formula	space group	system	functional	remark	result
ScWF6	Fm-3m	neutral W vacancy, 32-atom cell	mBEEF	-	D(E) averaged from about 0.4 eV below to about 0.4 eV above EF 0.668 states/eV per atom
ScIrGa	Pnma	(100) surface, 9.5 Å film	DFT-LDA	doubtful: it includes the strain energy of another functional's geometry	specific surface energy 1.90 J/m²
MnPt3 (0001)	P63/mmc	film 6.8 angstroms in thickness	PET-OMat-S (machine-learned potential)	-	specific surface energy 1.48 J/m²
AuLaSSrTe2	Cmcm	La(Au)^{0}, cell size N_atoms = 36	DFT (PBEsol)	doubtful: the moment doesn't fit the electron count, so bands are partly filled on this k-mesh	net magnetic moment of the simulation cell (spin only) 1.441 μB; maximum spin magnetic moment on a single atom 0.235 μB